MACE-MPA-0+D3(BJ) (machine-learned potential) predicts that a bromine atom occupying an iodine lattice site in alpha-titanium nitride iodide (space group #59) (1 in 8) has a substitution energy of -0.50 eV. PET-OMat-S (machine-learned potential) gives a phosphorus atom occupying a tellurium lattice site (site 2 of 3) in trigonal ordered GaTe<sub>0.75</sub>Se<sub>0.25</sub> (space group #156) (1 in 12) (remark: doubtful: it includes the strain energy of another functional's geometry) a substitution energy of 0.81 eV. PBEsol+D3 gives a selenium atom occupying an iodine lattice site (2-fold site) in a sheet of tellurium monoiodide (1 in 16) (remark: doubtful: it includes the strain energy of another functional's geometry) a substitution energy of 1.20 eV. rev-vdW-DF2 gives a phosphorus atom occupying a chlorine lattice site in hexagonal zirconium trichloride (space group #193) (1 in 18) a substitution energy of 2.44 eV.